First-principles data

H(ads) on bare Ni(100), atomic adsorption, areal density of adsorbates: 1.04 nm⁻² by r2SCAN+rVV10 → sum of the net atomic Bader charges over the adsorbate -0.29 e, ΔΦ 0.00 eV, absolute value of the Hirshfeld magnetic moment on the adsorbate 0.02 Bohr magnetons
Al(C2H5)Br adsorbed on the Al-terminated (110) surface of γ-TiAl by rev-vdW-DF2 → Bader net charge Q_ads -0.58 e, work function change upon adsorption at one adsorbate per 1.37 nm² 0.16 eV, ω_max of the adsorbate (harmonic) 2982 cm-1
HfCp2Cl2 adsorbed on bare Mo(110), molecular adsorption, coverage 0.89 nm⁻² by r2SCAN+rVV10 (remark: at best metastable, as a reacted form is lower in r2SCAN+rVV10) → sum of the net atomic Bader charges over the adsorbate -0.58 e, ΔΦ -1.72 eV
adsorbed ZrCl4 on bare Rh(111), molecular adsorption, coverage 1.01 nm⁻² by r2SCAN+rVV10 → sum of the net atomic Bader charges over the adsorbate -0.31 e, ΔΦ -0.22 eV
CF4 adsorbed on TiN(111), with a full layer of NH in the places of the next N, coverage 1.08 per nm², intact by r2SCAN+rVV10 (remark: an idealized termination) → sum of the net atomic Bader charges over the adsorbate -0.02 e, ΔΦ -0.02 eV
SiFI on (010)-oriented NiSi with a mixed Ni/Si terminating layer (crystal axes chosen so that b < a < c) by rev-vdW-DF2 (remark: some starts fell apart, so it may be short-lived) → Bader net charge Q_ads -0.19 e, work function change upon adsorption at one adsorbate per 1.16 nm² 0.03 eV, ω_max of the adsorbate (harmonic) 824 cm-1
adsorbed TaCl5 on alpha-quartz SiO2(0001), 9.7 geminal SiOH/nm², molecular adsorption, coverage 0.70 nm⁻² by r2SCAN+rVV10 → sum of the net atomic Bader charges over the adsorbate -0.04 e, adsorption-induced vacuum level shift 0.22 eV
SiMe3F adsorbed on hydroxylated monoclinic HfO2(-111), with 2.3 terminal OH and 2.3 bridging OH per nm², molecular adsorption, coverage 0.76 nm⁻² by r2SCAN+rVV10 (remark: at best metastable, as a reacted form is lower in r2SCAN+rVV10) → sum of the net atomic Bader charges over the adsorbate 0.02 e, adsorption-induced vacuum level shift -0.66 eV
adsorbed B2 on Si-terminated NbSi2(10-12) by rev-vdW-DF2 → Bader net charge Q_ads -1.94 e, work function change upon adsorption at one adsorbate per 1.53 nm² 0.00 eV, ω_max of the adsorbate (harmonic) 1111 cm-1
Zr(NEtMe)4 adsorbed on 4H-SiC(0001), with one OH on each top Si atom, molecular adsorption, coverage 0.56 nm⁻² by r2SCAN+rVV10 (remark: an idealized termination) → sum of the net atomic Bader charges over the adsorbate 0.04 e, adsorption-induced vacuum level shift -0.07 eV
H2S on the Si(100)-(2×1):Cl surface, one Cl on every dimer atom, molecular adsorption, coverage 0.85 nm⁻² by r2SCAN+rVV10 → sum of the net atomic Bader charges over the adsorbate 0.01 e, adsorption-induced vacuum level shift 0.16 eV
W(NtBu)2(NMe2)2 adsorbed on amorphous InGaZnO4 with 6.9 OH per nm², molecular adsorption, coverage 0.43 nm⁻² by r2SCAN+rVV10 (remark: partly dissociated, with a bond stretched by over 18%; one small patch, and a learned potential made the glass; the surface is metastable, as it has a lower form; a bond of the surface opens) → sum of the net atomic Bader charges over the adsorbate 0.09 e, adsorption-induced vacuum level shift -0.16 eV
EtCOOH adsorbed on bare Ge(100), with buckled dimers (p(2×2)), molecular adsorption, coverage 0.78 nm⁻² by r2SCAN+rVV10 → sum of the net atomic Bader charges over the adsorbate -0.03 e, adsorption-induced vacuum level shift -0.75 eV
SiF2CH3 adsorbed on Si-terminated IrSi(011) (axes b < a < c) by rev-vdW-DF2 (remark: some starts fell apart, so it may be short-lived) → Bader net charge Q_ads 0.17 e, work function change upon adsorption at one adsorbate per 1.57 nm² -0.13 eV, ω_max of the adsorbate (harmonic) 3032 cm-1
Cl2 over a complete fcc-hollow H adlayer on Ru(0001), molecular adsorption, coverage 0.99 nm⁻² by r2SCAN+rVV10 (remark: at best metastable, as a reacted form is lower in r2SCAN+rVV10) → sum of the net atomic Bader charges over the adsorbate -0.12 e, ΔΦ 0.38 eV
Ir(CH3C(O)CC(CH3)O)(CO)2 adsorbed on Ir(111) precovered with 5.6 CO per nm², 1.61 nm² surface supercell by rev-vdW-DF2 → Bader net charge Q_ads -0.10 e, Δφ on adsorption -0.57 eV, ω_max of the adsorbate (harmonic) 3055 cm-1
adsorbed Mo(NH3)(CO)2 on β-phase Mo2N(001) with a mixed Mo–N termination by rev-vdW-DF2 (remark: the surface itself rearranges) → Bader net charge Q_ads -1.31 e, work function change upon adsorption at one adsorbate per 1.08 nm² -0.94 eV, ω_max of the adsorbate (harmonic) 3459 cm-1
EtI adsorbed on amorphous Al2O3 with 7.2 OH per nm², coverage 0.90 per nm², intact by r2SCAN+rVV10 (remark: one small patch, and a learned potential made the glass; the surface is metastable, as it has a lower form) → sum of the net atomic Bader charges over the adsorbate 0.03 e, adsorption-induced vacuum level shift -0.19 eV
adsorbed atomic O on Si-terminated PtSi(011) (cell with b < a < c) by rev-vdW-DF2 (remark: the surface itself rearranges) → Bader net charge Q_ads -1.58 e, work function change upon adsorption at one adsorbate per 1.58 nm² 0.07 eV, ω_max of the adsorbate (harmonic) 633 cm-1
adsorbed OH on Si-terminated Mo3Si(110) by rev-vdW-DF2 → Bader net charge Q_ads -0.81 e, work function change upon adsorption at one adsorbate per 1.35 nm² 0.08 eV, ω_max of the adsorbate (harmonic) 3675 cm-1
Co(CH2CCH2)(CO)2 adsorbed on Co(0001) by rev-vdW-DF2 (remark: some starts fell apart, so it may be short-lived) → Bader net charge Q_ads -1.38 e, work function change upon adsorption at one adsorbate per 0.85 nm² -0.33 eV, ω_max of the adsorbate (harmonic) 3048 cm-1
Al(acac)Cl adsorbed on Al/Rh-terminated RhAl(110), acac: acetylacetonate by rev-vdW-DF2 → Bader net charge Q_ads -0.57 e, work function change upon adsorption at one adsorbate per 1.01 nm² -0.16 eV, ω_max of the adsorbate (harmonic) 3036 cm-1
atomic O adsorbed on Ru/Si-terminated CsCl-type RuSi(110) by rev-vdW-DF2 → Bader net charge Q_ads -1.30 e, work function change upon adsorption at one adsorbate per 0.97 nm² 0.10 eV, ω_max of the adsorbate (harmonic) 631 cm-1
SiCl4/α-MoO3(010) (clean surface), molecular adsorption, coverage 0.77 nm⁻² by r2SCAN+rVV10 → sum of the net atomic Bader charges over the adsorbate 0.03 e, adsorption-induced vacuum level shift -0.07 eV
SiFI adsorbed on Si-terminated hexagonal MoSi2(10-11) by rev-vdW-DF2 (remark: the surface itself rearranges) → Bader net charge Q_ads -0.15 e, work function change upon adsorption at one adsorbate per 1.07 nm² 0.00 eV, ω_max of the adsorbate (harmonic) 813 cm-1
IrF adsorbed on Al/Ir-terminated IrAl(110) by rev-vdW-DF2 → Bader net charge Q_ads -1.20 e, work function change upon adsorption at one adsorbate per 1.02 nm² 0.56 eV, ω_max of the adsorbate (harmonic) 604 cm-1
HBr on the AlN(0001) surface with 3/4 ML NH2 and 1/4 ML NH3 on the top Al atoms, molecular adsorption, coverage 1.00 nm⁻² by r2SCAN+rVV10 (remark: the slab has an unscreened polarization field; at best metastable, as a reacted form is lower in r2SCAN+rVV10) → sum of the net atomic Bader charges over the adsorbate -0.02 e, adsorption-induced vacuum level shift -0.17 eV
SiFI2 adsorbate on the Co/Si-terminated CoSi(100) facet by rev-vdW-DF2 (remark: some starts fell apart, so it may be short-lived) → Bader net charge Q_ads -0.11 e, work function change upon adsorption at one adsorbate per 1.17 nm² 0.23 eV, ω_max of the adsorbate (harmonic) 812 cm-1
BuPO3H2 adsorbed on hydroxylated monoclinic ZrO2(-111), with 4.5 bridging OH per nm², coverage 0.75 per nm², intact by r2SCAN+rVV10 (remark: at best metastable, as a reacted form is lower in r2SCAN+rVV10) → sum of the net atomic Bader charges over the adsorbate -0.05 e, adsorption-induced vacuum level shift -0.17 eV
Hf(NMe2)4 adsorbed on bare bixbyite In2O3(111), coverage 0.56 per nm², intact by r2SCAN+rVV10 → sum of the net atomic Bader charges over the adsorbate 0.19 e, adsorption-induced vacuum level shift -0.66 eV
SiHCl3 adsorbed on Si-terminated C54-TiSi2(111) precovered with 8.8 Si per nm², 1.36 nm² cell by rev-vdW-DF2 → Bader net charge Q_ads -0.06 e, Δφ on adsorption 0.15 eV, ω_max of the adsorbate (harmonic) 2200 cm-1
CH2* on Pt(111) by rev-vdW-DF2 → Bader net charge Q_ads -0.04 e, work function change upon adsorption at one adsorbate per 1.29 nm² -0.25 eV, ω_max of the adsorbate (harmonic) 3012 cm-1